Simulation summary

monoclinic KMgCuS2 (P2/c, No. 13), neutral Cu antisite on the Mg site (Cu_Mg), supercell size: 40 atoms by r2SCAN+D3(BJ) → net spin magnetisation per cell 1 Bohr magnetons, maximum local spin moment 0.344 Bohr magnetons
V8W (I4/mmm), Cr substituting for V (14-fold site), 1 in 24 by GGA-PBEsol → energy of substitution -0.08 eV
tetragonal AgCu2PSe4 (I-42m, No. 121), (1 0 0) surface plane, t_film = 14.3 Å by GGA-PBEsol → surface formation energy 0.45 J/m2
monoclinic Cu4Ag2Al9 (C2, No. 5) by GGA-PBEsol → density of states N(E) averaged over approximately EF ± 0.4 eV 0.316 states/eV per atom, E_mix (ref. Ag2Al3 and Cu2Al3, both Immm) 15.50 meV atom⁻¹